[HSE06 on r2SCAN geometries] added rhodium atom in sp²-hybridized amorphous BN, ground-state site in each structural model, averaged over models (remark: not checked against measurements; the glass is a bond-switching model; the guest binds to a flaw of the glass in some cells): (2+/+) level relative to the valence band maximum = 0.17 eV, (+/0) level relative to the valence band maximum = 1.34 eV, (0/-) level relative to the valence band maximum = 2.26 eV
[DD-RSH-CAM] cubic BP, Ti dopant on a B site (remark: less sure for a partly filled d or f shell; a lower state may be missing; a charge may not be stable; this method missed its lab check): (0/-) level relative to the valence band maximum = 1.94 eV, (0/-) level's depth below the conduction band minimum = 0.01 eV
[DD-RSH-CAM] zircon-type ZrSiO4, Cu dopant on a Si site (remark: less sure for a partly filled d or f shell; this method missed its lab check): (2-/3-) level relative to the valence band maximum = 7.28 eV, (2-/3-) level's depth below the conduction band minimum = 0.72 eV
[r2SCAN+rVV10 with HSE06 band edges] orthorhombic Sb2Se3, Ti dopant on a Sb site, 4c site, 5-fold coordinated by selenium, average site–Se distance 2.84 Å (remark: a lower state may be missing; less sure for a partly filled d or f shell; this method missed its lab check): (+/0) level relative to the valence band maximum = 1.16 eV, (+/0) level's depth below the conduction band minimum = 0.25 eV
[DFT-HSE06] cubic Y2O3 (Ia-3), Sn on Y's site, on the Y site with 6 O neighbours at a mean 2.28 Å, net spin 1 μB at charge -2 and 0 μB at charge -3 (remark: one charge is never the lowest (negative U)): (2-/3-) level relative to the valence band maximum = 5.30 eV, (2-/3-) level's depth below the conduction band minimum = 0.36 eV
[DD-r2SCAN] cubic Sc2O3 (Ia-3), vacancy of Sc, on the Sc site with 6 O neighbours at a mean 2.12 Å, net spin 1 μB at charge 0 and 0 μB at charge -1 (remark: one charge is never the lowest (negative U)): (0/-) level relative to the valence band maximum = 2.50 eV, (0/-) level's depth below the conduction band minimum = 4.21 eV
[r2SCAN+rVV10 + spin-orbit coupling] interstitial W inside the layer in free-standing monolayer 2H-MoS2 (remark: the same atoms are lower as another defect; such values missed their lab check): (+/0) level relative to the valence band maximum = 0.15 eV, (+/0) level's depth below the conduction band minimum = 1.58 eV, absolute (+1/0) transition level (vacuum level = 0) = -5.98 eV, (0/-) level relative to the valence band maximum = 2.03 eV, (0/-) level's depth below the conduction band minimum = -0.31 eV, absolute (0/-1) transition level (vacuum level = 0) = -4.09 eV
[DD-RSH-CAM + a hydrogenic model with r2SCAN's band mass] S3 Se1 Zn4 (P-43m), Cu in an interstitial position, chemically ordered alloy (remark: a lower state may be missing; less sure for a partly filled d or f shell; this method missed its lab check): (+/0) level relative to the valence band maximum = 3.67 eV, (+/0) level's depth below the conduction band minimum = 0.03 eV
[DFT-r2SCAN] monoclinic HfO2, complex formed by an Al dopant on a Hf site and an Al dopant on a Hf site, total magnetic moment 0 μB for q = 0 and 1 μB for q = -1, metastable configuration at q = -1 (remark: one charge is never the lowest (negative U); this method missed its lab check): (0/-) level relative to the valence band maximum = 1.31 eV, (0/-) level's depth below the conduction band minimum = 3.27 eV
[HISS] cubic BN, N on the B site, N↑ − N↓ equivalent to 1 μB at q = +1 and 0 μB at q = 0 (remark: this method missed its lab check): (+/0) level relative to the valence band maximum = 3.16 eV, (+/0) level's depth below the conduction band minimum = 3.50 eV
[PBEsol on r2SCAN geometries] single interstitial Pd atom in a-Si3N4, ground-state site in each structural model, averaged over models (remark: not checked against measurements; a learned potential made the glass; the guest binds to a flaw of the glass in some cells): (2+/+) level relative to the valence band maximum = 0.38 eV, (+/0) level relative to the valence band maximum = 0.54 eV
[DFT-r2SCAN] an extra Ni atom in amorphous ZrSiO4, mean over cells' lowest sites (remark: not checked against measurements; a learned potential made the glass): (2+/+) level relative to the valence band maximum = 2.54 eV, (+/0) level relative to the valence band maximum = 3.14 eV
[DD-RSH-CAM] sinoite (Si2ON2), Sr dopant on a Si site (remark: the host's gap may be too wide): (0/-) level relative to the valence band maximum = 2.94 eV, (0/-) level's depth below the conduction band minimum = 5.19 eV, (-/2-) level relative to the valence band maximum = 3.99 eV, (-/2-) level's depth below the conduction band minimum = 4.13 eV
[DFT-HSE06] B-Nb2O5 (C2/c), interstitial Pt (remark: a lower state may be missing; spin-orbit coupling matters here, and is left out; less sure for a partly filled d or f shell; the host's gap is unsure; this method missed its lab check): (4+/2+) level relative to the valence band maximum = 2.66 eV, (4+/2+) level's depth below the conduction band minimum = 1.42 eV
[DFT-r2SCAN] an extra Rh atom in amorphous TiSi2O6, mean over cells' lowest sites (remark: not checked against measurements; a learned potential made the glass): (3+/2+) level relative to the valence band maximum = 0.86 eV, (2+/+) level relative to the valence band maximum = 1.38 eV, (+/0) level relative to the valence band maximum = 2.66 eV, (0/-) level relative to the valence band maximum = 3.27 eV
[DFT-r2SCAN] α-Al2O3, Na dopant on an Al site, N↑ − N↓ equivalent to 1 μB at q = -1 and 0 μB at q = -2 (remark: less sure for a partly filled level; this method missed its lab check): (-/2-) level relative to the valence band maximum = 0.92 eV, (-/2-) level's depth below the conduction band minimum = 6.23 eV
[r2SCAN+rVV10 with HSE06 band edges] Al1 Sb1, Ca dopant on an Al site (remark: not converged with the cell's size; spin-orbit coupling matters here, and is left out; a charge may not be stable; this method missed its lab check): (+/0) level relative to the valence band maximum = 0.10 eV, (+/0) level's depth below the conduction band minimum = 1.65 eV
[DFT-r2SCAN] interstitial Fe in a-SiCN:H with 39 at.% H, ground-state site in each structural model, averaged over models (remark: not checked against measurements; the glass is a bond-switching model; charge or spin leaves the guest in some cells; an electronic state is unsure; inside a band): (3+/2+) level relative to the valence band maximum = -1.25 eV
[r2SCAN with HSE06 band edges] luzonite Ga3AlAs4 (P-43m), Ru on Ga's site, an ordered alloy (remark: less sure for a partly filled d or f shell; a charge may not be stable): (-/2-) level relative to the valence band maximum = 1.61 eV, (-/2-) level's depth below the conduction band minimum = 0.06 eV
[DFT-r2SCAN] hexagonal La2O3 (P-3m1), Al on La's site next to Ge on La's site, in its lowest form at each charge (remark: its two charges lie on unlike sites or axes; not checked against measurements): (-/3-) level relative to the valence band maximum = 3.75 eV
[DD-r2SCAN] 4H-SiC (P6_3mc), complex formed by an As dopant on a Si site and a Ti dopant on a Si site, minimum-energy configuration at every charge state (remark: the pair may not be bound; not checked against measurements): (+/0) level relative to the valence band maximum = 2.63 eV, pressure dependence of the (+1/0) level above EV, d(ET − EV)/dP = 12 meV/GPa, pressure coefficient of EC − ε(+1/0) = -9 meV/GPa
[r2SCAN with HSE06 band edges] Al1 In1 P2 (P-4m2), C in an interstitial position (remark: a lower state may be missing; a charge may not be stable): (2+/+) level relative to the valence band maximum = 0.18 eV, (2+/+) level's depth below the conduction band minimum = 2.08 eV
[DD-r2SCAN] alpha-quartz SiO2, complex formed by a C dopant on a Si site and a N dopant on an O site, minimum-energy configuration at every charge state (remark: not checked against measurements): (0/-) level relative to the valence band maximum = 5.89 eV, pressure dependence of the (0/-1) level above EV, d(ET − EV)/dP = 18 meV/GPa, pressure coefficient of EC − ε(0/-1) = 111 meV/GPa
[DFT-r2SCAN] zinc-blende GaAs (F-43m), As on Ga's site next to interstitial H, net spin 0 μB at charge +1 and 1 μB at charge 0, in a metastable form at charge +1 (remark: one charge is never the lowest (negative U); this method missed its lab check): (+/0) level relative to the valence band maximum = 0.40 eV, (+/0) level's depth below the conduction band minimum = 0.56 eV
[DFT-HSE06] Mg1 O2 Zn1 (Pmc2_1), Ta in an interstitial position, chemically ordered alloy (remark: a lower state may be missing; spin-orbit coupling matters here, and is left out; less sure for a partly filled d or f shell; the host's gap may be too narrow; this method missed its lab check): (3+/+) level relative to the valence band maximum = 3.32 eV, (3+/+) level's depth below the conduction band minimum = 0.54 eV
[DFT-HSE06] inverse spinel Zn2SnO4 (P4_122), Ga dopant on a Sn site (remark: the host's gap may be too narrow; not checked against measurements): (+/-) level relative to the valence band maximum = 0.91 eV, (+/-) level's depth below the conduction band minimum = 2.40 eV
[DFT-HSE06] YAG (Y3Al5O12), Nb dopant on an Y site (remark: less sure for a partly filled d or f shell; the carriers may be the host's own; a charge may not be stable; the host's gap may be too narrow): (0/-) level relative to the valence band maximum = 5.94 eV, (0/-) level's depth below the conduction band minimum = 0.34 eV
[G0W0 from r2SCAN + r2SCAN relaxation energies] Hf1 O4 Zr1 (Cmmm), Re dopant on a Zr site (remark: spin-orbit coupling matters here, and is left out; less sure for a partly filled d or f shell; the host's gap may be too narrow; not converged with the cell's size; not checked against measurements): (3+/2+) level relative to the valence band maximum = 1.70 eV
[HISS] diamond cubic Si (Fd-3m), Pt on Si's site next to Se on Si's site, net spin 1 μB at charge +1 and 2 μB at charge 0 (remark: the spin is unsure; this method missed its lab check): (+/0) level relative to the valence band maximum = 0.86 eV, (+/0) level's depth below the conduction band minimum = 0.56 eV
[DD-r2SCAN] In1 P1, Ge dopant on a P site, N↑ − N↓ equivalent to 1 μB at q = 0 and 0 μB at q = -1: (0/-) level relative to the valence band maximum = 0.31 eV, (0/-) level's depth below the conduction band minimum = 1.17 eV; vs lab value: In1 P1 (F-43m): defect level above the valence band = 210 meV, or 0.21 eV (for Ge, acceptor, P site)
[DFT-r2SCAN] zircon-type HfSiO4, complex formed by Si on the Hf site and a missing O atom, minimum-energy configuration at every charge state (remark: its two charges lie on unlike sites or axes; not checked against measurements): (2+/0) level relative to the valence band maximum = 2.88 eV, pressure dependence of the (+2/0) level above EV, d(ET − EV)/dP = 7 meV/GPa, pressure coefficient of EC − ε(+2/0) = 18 meV/GPa
[r2SCAN with HSE06 band edges] tetragonal PbTiO3 (P4mm), As dopant on an O site, at the 1b Wyckoff position with 1 Ti nearest neighbours, average distance 1.76 Å (remark: an unsure finite-size correction; the host's gap is unsure; this method missed its lab check): (7+/5+) level relative to the valence band maximum = 0.41 eV, (7+/5+) level's depth below the conduction band minimum = 2.65 eV